{"formula": "a regular In-O bond near the interface of amorphous Al2O3 on bixbyite In2O3(001)", "case": "0.3 Å into the amorphous Al2O3 from interface 1, total charge 0, reaction: In-O + H2 → In-H + H-O", "xc": "RPBE", "remark": "one path at one site in one model; the bonds that change differ from those named; not checked against measurements", "activation energy of the forward reaction [eV]": 0.19}
{"formula": "elementary step HCOOH* → HCO* + OH* on Mo(110) at an Cl precoverage of 8.9 nm⁻²", "case": "supercell area of 1.12 nm²", "xc": "harmonic transition-state theory on rev-vdW-DF2", "remark": "this method missed its lab check on clean surfaces' barriers; the layer rearranges into a higher form than its reference, and a lower one may exist", "log10 of the forward rate constant in s⁻¹ at 200 °C": 1.1, "log10 of the forward rate constant in s⁻¹ at 300 °C": 2.6, "log10 of the forward rate constant in s⁻¹ at 400 °C": 3.6, "common logarithm of the rate constant of the back reaction in s⁻¹ per site, at 300 °C and unit coverages": -0.9, "log10 of the reactive sticking coefficient at 300 °C, neglecting site blocking by the layer": -10.8}
{"formula": "amorphous In-Ga-Zn-O (In:Ga:Zn = 3:1:2)", "case": "In atom (neighbours O at 2.09, 2.12, 2.15, 2.16 and 2.16 Å; nearest metal In at 3.17 Å; 5.38 Å from the defect) at an O vacancy (charge +1; the missing O was bonded to 1 In, 2 Ga and 1 Zn; nearest metals In at 1.8 Å, Ga at 2.1 Å, Zn at 2.1 Å, Ga at 2.2 Å and In at 3.8 Å)", "xc": "r²SCAN", "remark": "not checked against measurements; a learned potential made the glass; it may ionize in a larger cell; this method's Ga and In couplings were 30 to 70% too small in two measured radicals; the isotropic part lacks core polarization; this form is never the stable one in HSE06", "isotropic ¹¹⁵In HFCC [MHz]": 123, "¹¹⁵In A-tensor principal value (smallest by absolute value) [MHz]": 122, "second-strongest principal hyperfine coupling to the indium-115 nucleus [MHz]": 122, "principal ¹¹⁵In hyperfine coupling constant of greatest magnitude [MHz]": 126}
{"formula": "4H-silicon carbide", "sg": "#186", "case": "Mn-on-Si substitution (Mn_Si), at a hexagonal (h) Si lattice site, total spin moment 2 μB in the +1 charge state and 3 μB in the 0 charge state", "xc": "r²SCAN", "ΔQ (+1/0) [amu^½ Å]": 0.73, "largest shift in atomic position between the relaxed +1 and 0 charge states [Å]": 0.10}
{"formula": "substitutional Ta on one Si site 1.5 Å below the Si-terminated IrSi(011) surface", "case": "lattice parameters b < a < c", "xc": "BEEF-vdW on rescaled rev-vdW-DF2 geometries", "remark": "the same calculation in rev-vdW-DF2 missed its lab check on pure metals; a whole plane shifted sideways, so it may depend on the slab's size", "E_sub (Ta replacing Si, solid Ta and Si as references) [eV]": 1.13}
{"formula": "beta1-divanadium hydride", "case": "r²SCAN geometry, b < a < c setting", "xc": "r2SCAN + Boltzmann transport with a constant mean free path", "remark": "this method missed its lab check; the lattice has imaginary phonons at 295 K in one or more functionals", "orientation-averaged normal Hall coefficient at 295 K (low field, negative for n-type conduction) [×10⁻¹⁰ m³/C]": 1.54}
{"formula": "amorphous In-Ga-Zn-O (In:Ga:Zn = 3:2:1)", "case": "random atom, no defects", "xc": "r2SCAN ΔSCF", "remark": "not checked against measurements; a learned potential made the glass", "average Ga 2p chemical shift from the mean gallium binding energy in the defect-free film (4 sites) [eV]": 0.19, "Ga 2p binding energy minus its mean over Ga atoms in the defect-free film, lowest of 4 sites [eV]": -0.03, "ΔBE(Ga 2p) relative to the Ga mean in the defect-free film (max of 4 sites) [eV]": 0.76, "1-standard-deviation spread of the Ga 2p XPS chemical shift over 4 sites [eV]": 0.38, "average In 3d chemical shift from the mean indium binding energy in the defect-free film (4 sites) [eV]": 0.13, "In 3d binding energy minus its mean over In atoms in the defect-free film, lowest of 4 sites [eV]": -0.11}
{"formula": "theta-Al2O3", "sg": "C2/m", "case": "Hf on Al's site, in its lowest form at each charge", "xc": "r²SCAN", "remark": "not checked against measurements", "ΔV_rel (q = +1, EF = EV) [Å3]": 10.8, "relaxation volume in charge state +1 with the Fermi level at the conduction band minimum [Å3]": 18.0, "∂E^f/∂ε_biax, (001) plane, tensile ε > 0, q = +1, EF = VBM [meV/%]": -221, "dE^f/dε under [100] uniaxial tension, charge state +1, EF = EV [meV/%]": -49}
{"formula": "non-crystalline Ga2O3", "case": "O atom (neighbours Ga at 1.83 Å (which has 4 O), Ga at 1.92 Å (5 O), Ga at 1.99 Å (3 O); 3.23 Å from the defect) at an O vacancy (charge 0; the missing O was bonded to 3 Ga; nearest metals Ga at 1.6 Å, Ga at 1.6 Å, Ga at 3.0 Å, Ga at 3.1 Å and Ga at 3.8 Å)", "xc": "HSE06 on r2SCAN geometries", "remark": "such values missed their lab check; a learned potential made the glass", "NQCC C_Q for ¹⁷O [MHz]": 6.66, "asymmetry parameter η of the electric field gradient tensor": 0.11}
{"formula": "otherwise hydrogen-terminated Si(110) surface", "case": "band of the Si-H stretch of SiH2 bonded to Ge and Si (2 modes per cell) at the reacting site after the step Si2H6(g) → Si2H5* + H* (at two bonded surface atoms (bare Ge and bare Ge)), 1.3 nm² surface cell", "xc": "rev-vdW-DF2", "remark": "not checked against measurements; the product may have lower forms", "IR band intensity per simulation cell (electric field along the surface normal) [km/mol]": 9.0}
{"formula": "non-crystalline InGaZnO4", "case": "O atom (bonded to 1 Ga and 2 Zn; 3.29 Å from the defect) at interstitial H (charge -1; as a hydroxyl; nearest metals Zn at 2.4 Å, Zn at 2.4 Å, Zn at 2.4 Å, Zn at 2.9 Å and Zn at 3.0 Å)", "xc": "HSE06 on r2SCAN geometries", "remark": "such values missed their lab check; a learned potential made the glass; metals trap two of the electrons, and in HSE06 such forms are almost never as stable as charge +1; includes a lasting rearrangement of the glass; the sign means little, as η is near 1", "NQCC C_Q for ¹⁷O [MHz]": 4.82}
{"formula": "the aqueous cleavage of the Ge-Ge bond of GeHF2-GeH3 (a cluster model of germanium) by F⁻", "case": "3 further explicit waters, etchant at 1 mol/L, associative path", "xc": "LC-ωPBE-D3(BJ)/SMD//B3LYP-D4", "remark": "this method missed its lab check; B3LYP-D4 and ωB97M-V disagree, so the saddle may be misplaced; ωB97M-V's barriers for Ge and SiGe are far above those from measured etch rates", "ΔG‡(25 °C, largest rise from reactants or any earlier minimum) [kJ mol⁻¹]": 147.8, "log10 of the pseudo-first-order Eyring rate constant per bond in s⁻¹ at 25 °C and 1 mol/L etchant": -13.1}
{"formula": "gas-phase dissociation AlMe2(SiMe3) → AlMe(SiMe3) + CH3", "xc": "ωB97M-V//ωB97X-D3(BJ)", "remark": "not checked against measurements", "energy required to break the bond at T = 0 K [eV]": 3.50}
{"formula": "missing O atom near the interface of amorphous HfO2 with amorphous InGaZnO4", "case": "1.0 Å into the amorphous InGaZnO4 from interface 1, total charge +1, reaction: H in the O vacancy → the vacancy + H on a nearby anion", "xc": "r²SCAN", "remark": "one path at one site in one model; may include a change elsewhere in the stack; not checked against measurements", "activation energy of the forward reaction [eV]": 0.63}
{"formula": "crystalline AlF3", "sg": "R-3c", "case": "etch reaction AlF3(s) + 2 PMe3(g) → AlF3(PMe3)2(g)", "xc": "HSE06-D3(BJ)//r2SCAN+rVV10", "remark": "only r2SCAN+rVV10 has a lab check's verdict", "energy change of the overall reaction per etched atom [eV]": 0.84}
{"formula": "helium–ruthenium neutral-atom pair in isolation", "case": "collision treated classically, repulsive wall only, lowest state found, as a function of relative translational energy", "xc": "scalar-relativistic MP2", "remark": "not checked against measurements; less sure, as one determinant describes the pair poorly", "σm at 3000 eV [Å²]": 0.117}
{"formula": "amorphous Ta2O5", "case": "reaction Ta-O + NH3 → Ta-NH2 + H-O of one molecule with one Ta-O bond, at one 2.04 Å bond picked for a low transition state, with the attacked Ta bonded to 6 O, and the leaving O to 2 Ta at an angle of 110° to the bond", "xc": "rev-vdW-DF2 on r2SCAN+rVV10 geometries", "remark": "not checked against measurements; a learned potential made the glass; other bonds change too; the search is unsure in glasses with a metal", "ΔE(free molecule + empty glass → pre-reaction complex) [eV]": -0.44}
{"formula": "gas-phase reaction Co(iPr-amd)2 + H2 → CoH(iPr-amd) + HiPr-amd", "case": "iPr-amd: N,N'-diisopropylacetamidinato", "xc": "transition-state theory on ωB97M(2)//PBE0-D3(BJ)", "remark": "not checked against measurements; the saddle lies below the separated products; oxidative addition wasn't searched", "common logarithm of the pseudo-unimolecular rate constant in s⁻¹ at 200 °C with the co-reactant at 100 Pa": -5.2, "common logarithm of the pseudo-unimolecular rate constant in s⁻¹ at 300 °C with the co-reactant at 100 Pa": -3.7, "common logarithm of the pseudo-unimolecular rate constant in s⁻¹ at 400 °C with the co-reactant at 100 Pa": -2.7}
{"formula": "hydroxylated monoclinic HfO2(-111), with 2.3 terminal OH and 2.3 bridging OH per nm²", "case": "band of the bend of OH bonded to two Hf (the 3rd highest in wavenumber of 5 such; one mode per cell) at the reacting site after the step O-H* + HfBr4 → O-HfBr3* + HBr, 1.3 nm² cell", "xc": "rev-vdW-DF2", "remark": "not checked against measurements; the product may have lower forms", "IR band intensity per simulation cell (electric field along the surface normal) [km/mol]": 62}
{"formula": "rutile-type TiO2", "case": "(100) film strained 50% of the way to the lattice of RuO2, space group Pnn2, the ideal rutile cell's axes, single domain at 0 K and fixed strain", "xc": "r2SCAN+rVV10 with PBEsol's Born charges and ε∞", "remark": "this method missed its lab check; functionals disagree on how polar it is; the cell is polar, so this may be a frozen ferroelectric's response; undoped rutile TiO2 comes out much too soft", "directionally averaged static relative permittivity εr": 314, "static dielectric constant εs normal to the film plane": 287, "static κ along the a axis": 287, "static dielectric constant along b": 257, "c-axis static κ": 398}
{"formula": "interstitial H in amorphous Ga-Zn-O with an Ga/Zn atomic ratio of 2/1", "case": "sample #6 (168 atoms), Fermi level at the CBM, relative to ½H2", "xc": "DD-PBE0", "remark": "a learned potential made the glass; not checked against measurements; includes a lasting rearrangement of the glass", "minimum formation energy across sites in the -1 charge state (O–H configuration with two electrons trapped nearby) [eV]": -0.40}
{"formula": "Cl-covered Si(001)-2×1", "case": "neutral As atom on Si's site, 2.36 nm² cell", "xc": "RPBE//r2SCAN+rVV10", "remark": "r2SCAN+rVV10 missed its lab check", "ΔE_seg (L9 → L6), <0 favourable [eV]": 0.01, "segregation energy from the ninth atomic layer to the top atomic layer, with that site's Cl gone to the gas as ½ Cl2 (negative if favourable) [eV]": 0.41}
{"formula": "niobium", "sg": "#229", "case": "O interstitial defect (O_i), in equilibrium with H2O and H2 at 1 bar each, compound phases excluded", "xc": "RPBE on rescaled r2SCAN geometries", "remark": "the same calculation in r2SCAN missed its lab check on heats of solution; beyond the dilute limit, so only a formal value", "base-10 logarithm of the solid solubility of oxygen at 100 °C in atoms per matrix atom": 14.8, "base-10 logarithm of the solid solubility of oxygen at 400 °C in atoms per matrix atom": 7.5, "base-10 logarithm of the solid solubility of oxygen at 800 °C in atoms per matrix atom": 4.3}
{"formula": "beta-Si3N4", "sg": "P63/m", "case": "P on Si's site next to interstitial H, net spin 0 μB at charge 0 and 1 μB at charge -1", "xc": "DD-r2SCAN + one-dimensional multiphonon theory with HSE06 coupling", "remark": "it has rearranged away from the named sites; one charge is never the lowest (negative U); the carrier changes its orbital on the way; from an extrapolated curve; such values missed their lab check badly, and real capture can be far faster", "direct non-radiative multiphonon capture cross-section for electrons at 300 K, defect initially in charge state 0 [cm²]": 6.1e-15}